Simulation summary

| formula | symmetry | case | method | remark | result |
|---|---|---|---|---|---|
| H interstitial in 1:1:2 (In:Ga:Zn) amorphous In-Ga-Zn oxide | - | model 3 (162 atoms/cell) | HSE06 (relaxed in HSE06) | a learned potential made the glass; the activation energy is too high, to judge by measurements | Em (long-range, from the deepest site), q = +1 1.05 eV |
| hcp Ru(10-10) with 4.3 O atoms per nm², deposited at random and annealed | - | mean of 2 samples, cut with its top layer 0.78 Å above the next, 92 Å² surface cell | r2SCAN meta-GGA | not checked against measurements | share of surface-reflected electrons that conserve k∥ 0.41; share of reflected electrons that change band 0.61 |
| EtI adsorbed on hydroxylated monoclinic HfO2(-111), with 2.3 terminal OH and 2.3 bridging OH per nm² | - | molecular adsorption, coverage 0.76 nm⁻² | r2SCAN+rVV10 | not checked against measurements | E_ads (negative for stable adsorption) -0.85 eV |
| wz-Al₀.₇₅Sc₀.₂₅N with a cation-site Lu concentration of 2.08% | - | stress-free, Al₃₅Sc₁₂LuN₄₈ SQS supercell, one configuration | HSE06 hybrid DFT | the same calculation in r2SCAN+rVV10 missed its lab check | piezoelectric coupling coefficient kt^2 16.4 % |
| cubic wolfram | Im3̄m | constant hydrostatic P = −2 GPa, (112)[1̄1̄1] shear, other σij relaxed, stress and strain referenced to the state under P alone | r2SCAN meta-GGA | - | W–W distance for the most elongated W–W neighbor pair under 0% shear strain 3.174 Å; W–W distance for the most elongated W–W neighbor pair under 1.4% shear strain 3.194 Å; W–W distance for the most elongated W–W neighbor pair under 3.5% shear strain 3.225 Å; W–W distance for the most elongated W–W neighbor pair under 7% shear strain 3.282 Å; W–W distance for the most elongated W–W neighbor pair under 10.5% shear strain 3.342 Å; W–W distance for the most elongated W–W neighbor pair under 14% shear strain 3.404 Å |
| SiMe3Cl adsorbed on bare anatase TiO2(101) | - | molecular adsorption, coverage 0.86 nm⁻² | RPA@PBEsol//r2SCAN+rVV10 | not checked against measurements; at best metastable, as a reacted form is lower in r2SCAN+rVV10 | E_ads (negative for stable adsorption) -0.58 eV |
| wz-GaN with a cation-site Lu concentration of 8.33% | - | (0001) film with εxx = εyy = +2% in the film plane, one Ga₄₄Lu₄N₄₈ SQS supercell, all dipoles reversed together via the layered hexagonal structure | HSE06 on r2SCAN+rVV10 geometries | - | calculated VBM–CBM gap (at the transition state) 2.79 eV |
| AlN(0001) with three NH₂ and one NH₃ per four surface Al atoms | - | (1,3-cyclohexadiene)(p-cymene)ruthenium adsorbed, 1.00 nm² periodic slab, gas held at 10 Pa | transition-state theory on ωB97M-V//r2SCAN+rVV10 | not checked against measurements; crowded by its periodic images; the polar slab has an unscreened field | log10(θ) at adsorption-desorption equilibrium for the intact molecule, 250 °C, reactions ignored -4.9 |
| amorphous indium gallium oxide with an atomic In:Ga ratio of 1:1 | - | O atom (bonded to 3 In and 1 Ga; 3.53 Å from the defect) at interstitial H (charge -1; as a hydroxyl; nearest metals In at 2.6 Å, In at 2.7 Å, Ga at 2.8 Å, In at 2.8 Å and In at 3.0 Å) | r2SCAN meta-GGA | not checked against measurements; a learned potential made the glass; the structure isn't a minimum in HSE06; metals trap two of the electrons, and in HSE06 such forms are almost never as stable as charge +1; includes a lasting rearrangement of the glass; without the cell's charged background, about 0.2 eV higher per unit of positive charge; with the core hole its sign may differ | initial-state chemical shift of the O 1s binding energy from its mean in the defect-free film 0.51 eV; initial-state O 1s core-level shift (CLS) from the same atom's binding energy in the pristine structure 0.39 eV |
| bare Mo(110) surface | - | reaction Mo(MeCp)(CO)2(NO) → O* + C8H7MoNO2* (Mo(MeCp)(CO)2(NO) = dicarbonyl(methylcyclopentadienyl)(nitrosyl)molybdenum) at a full inhibitor layer of acetylacetone (enol) (bound by Hacac → C5H7O2* + ½ H2; 3.3 per nm²), less one molecule per cell,, supercell area of 1.54 nm² | optB88-vdW//r2SCAN+rVV10 | not checked against measurements; a spectator ligand has slipped on or left its metal | energy of the adsorbed products relative to the separated reactants -3.85 eV |
| am-InGaZnO₄ | - | Zn atom (bonded to 5 O at 1.97 to 2.24 Å), melt-quench model no. 6, without defects | LAK on r2SCAN geometries | such values missed their lab check; a learned potential made the glass | ⁶⁷Zn quadrupole coupling constant (C_Q) 23.4 MHz |
| amorphous 1:3:6 indium-gallium-zinc oxide | - | O atom (bonded to 1 Ga and 3 Zn; 3.25 Å from the defect) at interstitial H (charge -1; as H on metal; nearest metals Zn at 1.7 Å, Zn at 1.7 Å, Zn at 2.9 Å, Ga at 3.0 Å and Zn at 3.3 Å) | HSE06 on r2SCAN geometries | such values missed their lab check; a learned potential made the glass; usually not the lowest form at this charge; includes a lasting rearrangement of the glass; the sign means little, as η is near 1 | ¹⁷O quadrupolar coupling constant C_Q -1.42 MHz |
| amorphous In-Ga-Zn oxide (In:Ga:Zn = 1:2:1) | - | In atom (neighbours O at 2.05, 2.14, 2.15, 2.18 and 2.35 Å; nearest metal Zn at 2.98 Å; 7.22 Å from the defect) at an O vacancy holding one H (charge 0; as H on metal; the missing O was bonded to 1 In, 1 Ga and 1 Zn; nearest metals In at 2.0 Å, Zn at 2.1 Å, Ga at 2.5 Å, Ga at 3.2 Å and Zn at 3.5 Å) | HSE06 on r2SCAN geometries | not checked against measurements; a learned potential made the glass; this method's Ga and In couplings were 30 to 70% too small in two measured radicals; the isotropic part lacks core polarization; this form is never the stable one in HSE06 | a_iso(¹¹⁵In) 27.2 MHz; smallest-magnitude eigenvalue of the In-115 hyperfine matrix 26.1 MHz; ¹¹⁵In hyperfine coupling tensor principal component (intermediate in magnitude) 26.2 MHz; principal value of A(¹¹⁵In) with the largest magnitude 29.2 MHz |
| gaseous BiF5⁺ | - | doublet, cation of: bismuth pentafluoride | ωB97X-D3(BJ) | - | Hirshfeld charge q(Bi) 1.22 e; lowest Hirshfeld (stockholder) charge at any one fluorine centre -0.09 e; highest net charge on an individual fluorine atom from Hirshfeld population analysis 0.15 e; Hirshfeld spin population on the Bi atom 0.01; minimum Hirshfeld spin population on any F atom 0.00; maximum Hirshfeld net spin (α − β) at any one fluorine centre 0.99 |
| c-C5H6/CoSi₂(110) (Co/Si-terminated) | - | - | detailed balance with unit sticking on rev-vdW-DF2 | this method missed its lab check on binding energies | log10 of the desorption rate constant in s⁻¹ at 200 °C 2.4; log10 of the desorption rate constant in s⁻¹ at 300 °C 5.2; log10 of the desorption rate constant in s⁻¹ at 400 °C 7.2 |
| gaseous Zr(OMe)4 | - | name: tetramethoxozirconium | B2GP-PLYP-D3(BJ)//ωB97X-D3(BJ) | not checked against measurements; the ion is at best metastable | adiabatic EA -0.62 eV; vertical electron detachment energy of the anion 0.94 eV |
| gas-phase insertion pathway from MoF₆ + SiCl₂ to Mo(SiCl₂F)F₅ | - | - | ωB97X-D3(BJ) | a species has a lower, rearranged form | change in entropy from reactants to products at 298 K and 1 bar -149.7 J/(mol K); vibrational zero-point term in ΔrH 6.9 kJ/mol |
| gaseous Co2Sn2(Me)6(C2)(CO)6 (C2 has SMILES [C-]#[C-]) | - | from the crystal with space group P-1, 2 formula units per primitive cell | rev-vdW-DF2 | - | magnitude of the molecular dipole 4.52 D; average Co-C bond distance 1.866 Å; average Sn-C bond distance 2.157 Å; mean bridged Co-Co distance 2.479 Å |
| e + SnCl(NH₂) → NH₂ + SnCl+ + 2e (dissociative ionization, gas phase) | - | - | r2SCAN-D4//ωB97X-D3(BJ) | not checked against measurements | thermochemical reaction threshold ΔE(0 K) 10.39 eV |
| zinc-blende aluminium arsenide | F4̄3m | Co at an interstitial site | r2SCAN meta-GGA | this charge state isn't settled | Q_Bader(Co), q = 0 -0.26 e |
| otherwise unpassivated Si(001)-2×1 surface | - | band of the Ge-H stretch of GeH bonded to three Si (one mode per cell) at the reacting site before the step H* + H* → H2(g) (at neighbouring atoms of two dimers in one row (Si-H and Ge-H)), simulation cell of 2.4 nm² | r2SCAN+rVV10 | - | average bond length for the stretching mode 1.536 Å; interatomic force constant along the bond axis, from the Cartesian Hessian 15.4 eV/Å² |
| bare NiAl(110) | - | surface Al atom (bonded to 6 Ni and 4 Al, and to C of the adsorbate; level with the adsorbate-free surface's top heavy atom) beside reacted ZnMe2 (split into CH3Zn (on Al and Ni) and CH3 (on Al and Ni)), coverage 1.08 per nm² | r2SCAN+rVV10 | other products may be lower | d_min(Al–Ni) 2.45 Å; length of the longest aluminum–nickel bond 2.50 Å; smallest bond length d(Al–Al) 2.86 Å; length of the longest aluminum–aluminum bond 2.91 Å; distance from surface Al to the bonded C atom of the adsorbate 2.17 Å |
| cubic lead monosulfide | Fm3̄m | mode I cleavage on (110) | r2SCAN meta-GGA | this method missed its lab check; may depend on the slab's thickness; leaves out plastic flow and lattice trapping | Griffith K_Ic for the least tough crack-front direction 0.224 MPa m^0.5; ideally brittle (Griffith) mode I toughness, maximised over crack front orientation 0.246 MPa m^0.5 |
| Cs adatom on a free-standing 1H-MoS₂ monolayer with two neighbouring V_S2 column vacancies, top and bottom S missing in each | - | - | RPBE on r2SCAN+rVV10 geometries | the same calculation in r2SCAN+rVV10 missed its lab check | E_sheet + E_free atom − E_sheet+atom at the most stable site 2.69 eV; penetration transition-state energy vs. free atom 3.82 eV; relative energy of the deepest site (zero: adatom on pristine sheet) -1.31 eV; energy relative to an adatom on the pristine sheet at the transition state for passing through 5.20 eV |
| gas-phase ion-pair formation e⁻ + NEt2 → NEt⁺ (rearranged) + C2H5⁻ + e⁻ | - | parent molecule: diethylaminyl radical | CCSD(T)//ωB97X-D3(BJ) | not checked against measurements | thermochemical reaction threshold ΔE(0 K) 10.30 eV |
| HNMe2 adsorbed on bare θ-TaN(0001), ending in Ta | - | molecular adsorption, coverage 1.12 nm⁻² | r2SCAN+rVV10 | the surface is metastable, as it has a lower form | surface deformation energy 0.14 eV; adsorbate preparation energy 0.04 eV; adsorbate-surface interaction energy E_int at the adsorbed geometry -1.72 eV; nonlocal dispersion contribution to the adsorption energy -0.35 eV |
| elementary step SiH₂I* + * → SiHI* + H* on NiSi₂(111) with Si termination | - | - | harmonic transition-state theory on rev-vdW-DF2 | this method missed its lab check on barriers | log10 k_fwd (s⁻¹) at 200 °C 5.3; log10 k_fwd (s⁻¹) at 300 °C 6.5; log10 k_fwd (s⁻¹) at 400 °C 7.3; log10 of the reverse rate coefficient in s⁻¹ per surface site at 300 °C, for unit coverages of the reacting species 7.4 |
| bare TiN(100) | - | reaction [C4H9N]H* + Ru(EtCp)2 → [C4H9N]Ru(EtCp)* + EtCpH (Ru(EtCp)2 = bis(ethylcyclopentadienyl)ruthenium) at a full inhibitor layer of butylamine (bound by BuNH2 → C4H10N* + ½ H2; 5.6 per nm²), less one molecule per cell,, 1.78 nm² cell, gas at 10 Pa | transition-state theory on optB88-vdW//r2SCAN+rVV10 | not checked against measurements; a lower path may exist; from a constrained structure, not a true saddle; the final products' energy is unknown; with estimated vibrations | log10 of net reaction events per site per second at 150 °C, disregarding competing reactions -63.5; log10 of net reaction events per site per second at 250 °C, disregarding competing reactions -51.6; log10 of net reaction events per site per second at 350 °C, disregarding competing reactions -43.4 |
| amorphous 3:1:1 indium-gallium-zinc oxide | - | O atom (bonded to 3 In and 1 Ga at 1.90 to 2.36 Å), melt-quench model no. 4, without defects | r2SCAN meta-GGA | such values missed their lab check; a learned potential made the glass | ¹⁷O quadrupolar coupling constant C_Q -2.10 MHz; electric field gradient asymmetry parameter 0.69 |
| the reaction Zn(C2H5)F* → Zn(C2H5)* + F* on Ir(111) | - | - | rev-vdW-DF2 | this method puts whole depositions too far uphill | reaction energy with each species adsorbed separately 0.19 eV |
| inward H diffusion at Al-terminated θ-CuAl₂(001) | - | H coverage 9.6 nm⁻² (7 per cell), least strongly bound atom, lowest-energy adsorption site → lowest-energy subsurface site (depth ≤ 2.15 Å), others stay on the surface | RPBE on rescaled rev-vdW-DF2 geometries | not checked against measurements; the saddle leads to a state with another adatom moved | overall activation barrier Ea (not ZPE-corrected) 0.68 eV |
| anti-aligned HfS₂ bilayer in the AbC AcB registry | - | -4% equibiaxial strain, bottom-up stacking notation, uppercase anions | rev-vdW-DF2 | not checked against measurements | valence band edge Ev relative to the vacuum above the top surface -6.062 eV; conduction band minimum relative to the top vacuum level -5.537 eV |